Simulation summary

1. Mn3Sb in #221: SevenNet-l3i5 (machine-learned potential) bulk modulus K 189 GPa
2. CuMgO2 in #166: MACE-MPA-0 (machine-learned potential) volume 10 Å^3/atom
3. cesium dihydrogen arsenate (CsH2AsO4) in #4: MACE-MPA-0 (machine-learned potential) modulus of rigidity (Hill average) 6.27 GPa, Young's modulus (Voigt–Reuss–Hill average) 16.62 GPa, ν_VRH 0.325, speed of sound (longitudinal, polycrystalline) 2.695 km s⁻¹, aggregate shear-wave velocity V_S 1.372 km s⁻¹, elastic-constant Debye temperature T_D 177.8 K
4. iridium oxide (IrO2) in #136: DFT-PBEsol unit cell dimension a 4.477 Å, c 3.156 Å, crystal density 11.77 g/cc, average nearest-neighbor distance 1.955 Å [experiment: a = 4.49, c = 3.14 Å (rutile), density = 11.66 g/cm³ (tetragonal)]
5. Si4C3Ge in #156: MACE-MPA-0 (machine-learned potential) (remark: doubtful: it includes the strain energy of another functional's geometry) ΔE_f 0.0 eV/atom
6. NiFeO2 in #12, -2.25% axial strain along [010] at fixed cross-section: DFT-PBEsol average nearest-neighbor distance 2.063 Å, d_min(Ni–first shell) 2.065 Å, distance from nickel to the furthest atom in its first coordination sphere 2.091 Å
7. Hg2Cd4Se3Te3 in P3m1: PET-MAD-S 1.6 (machine-learned potential) bulk modulus K 42 GPa
8. GaInO3 in #155, +2.4% biaxial strain parallel to (0001), zero out-of-plane strain: HSE06@PBE calculated lowest direct bandgap 2.665 eV [experiment: unstrained GaInO3 (β-Ga2O3 type, C2/m): band gap = 3.3 eV (approximate)]
9. 3C-silicon carbide in #216, -3% uniaxial deformation along [110]: DFT-PBE crystal density 3.241 g/cc, average nearest-neighbor distance 1.873 Å, d_min(C–first shell) 1.873 Å, distance from carbon to the furthest atom in its first coordination sphere 1.893 Å, average strain perpendicular to the loading direction 0.425 % [experiment: unstrained SiC (cubic, F-43m): density = 3.2 g/cm³ (298 K)]
10. Al2LuLaO6 in #155, in the LaScAl2O6 lattice: hybrid DFT (HSE06) calculated bandgap 6.6 eV
11. cadmium chloride (CdCl2), two-dimensional (2D) nanosheet, isotropic in-plane strain of -1%: vdW-DF2 EA 4.8 eV
12. titanium dioxide (TiO2) in #137: MACE-MPA-0+D3(BJ) (machine-learned potential) ΔE_f -3.1 eV/atom [experiment: TiO2 (phase not stated): formation enthalpy = -944.7 kJ/mol (298 K)]
13. ordered W0.5Mo0.5N in #26, -1.6% equibiaxial strain in (010): PET-MAD-S 1.6 (machine-learned potential) volume 10 Å^3/atom
14. titanium arsenide (TiAs) in #194, -0.5% uniaxial deformation along [1-100]: LDA+SOC DOS within ~0.2 eV of E_F 0.473 states/eV per atom
15. Cs3IBr2 in #187: PET-MAD-S 1.6 (machine-learned potential) modulus of rigidity (Hill average) 4.37 GPa, Young's modulus (Voigt–Reuss–Hill average) 11.50 GPa, elastic constant C11 12.93 GPa, elastic constant C12 8.35 GPa, elastic constant C13 7.91 GPa, elastic constant C33 21.81 GPa
16. GeSi3C3Sn in #156, at 1 GPa: rev-vdW-DF2 volume 14 Å^3/atom
17. CaCuO2 in P4/mmm, +2.4% biaxial strain in the (001) plane: PW91 DOS within ~0.2 eV of E_F 0.202 states/eV per atom, average band velocity magnitude at E_F 6.075 10⁵ m/s, strain-induced change in total energy 16.86 meV atom⁻¹, mean in-plane stress σ_∥ (positive = tensile) 9.272 GPa
18. CoIr in #166, -0.75% equibiaxial strain in (0001): DFT-PBE (remark: not the ground state) lattice strain perpendicular to the (0001) planes 0.373 %
19. ordered Ga0.8Al0.2As in #119: MACE-MPA-0+D3(BJ) (machine-learned potential) bulk modulus K 77 GPa
20. NbSiC2 in R3m: DFT-PBE ΔE_f 0.1 eV/atom
21. GaCr3O in #221, at 5 GPa: DFT-PBE DOS within ~0.2 eV of E_F 0.954 states/eV per atom
22. Ti2AlCuO6 in #146, -2.25% equibiaxial strain in (0001): r²SCAN+D3(BJ)-ATM (remark: without LO-TO splitting) top zone-centre optical mode 763 1/cm
23. SnSi2 in #156, in the GeSi2 lattice: revPBE DOS within ~0.2 eV of E_F 0.092 states/eV per atom
24. HfTiS4 in P-4m2: revPBE calculated lowest direct bandgap 0.396 eV
25. Sc3ZrN4 in #221: DFT-PBEsol crystal density 5.195 g/cc, average nearest-neighbor distance 2.242 Å, unit cell dimension a 4.484 Å, average nearest-neighbor distance at the 6-coordinate Zr site 2.242 Å
26. TiWO4 in #65: MACE-MPA-0 (machine-learned potential) (remark: doubtful: it relaxed to a cell whose proportions differ from the given one's by over 8%) modulus of rigidity (Hill average) 70.39 GPa, Young's modulus (Voigt–Reuss–Hill average) 188.0 GPa
27. Mn2TiBa3O9 in #35: PBE+U volume 13 Å^3/atom
28. SnSi3 in P-4m2, on the lattice of GeSi3: DFT-PBEsol wavenumber of the lowest-lying optical phonon at the Brillouin zone centre (negative if imaginary) 39.06 1/cm
29. InPdAu in #194, in the AuCoIn lattice: DFT-PBEsol average nearest-neighbor distance 2.626 Å, average nearest-neighbor distance at the 11-coordinate Pd site 2.787 Å
30. ordered Sn0.5Ge0.5O2 in #113: DFT (r2SCAN) calculated lowest direct bandgap 1.848 eV
31. Sn3Ge4Si5 in #156, -1.5% equibiaxial strain in (0001): DFT-PBE strain-induced change in total energy 5.328 meV atom⁻¹, mean in-plane stress σ_∥ (positive = tensile) -2.278 GPa
32. Mo4S6SeTe in Pm, +1.5% shear strain between [010] and [001]: DFT (LDA) calculated lowest direct bandgap 1.126 eV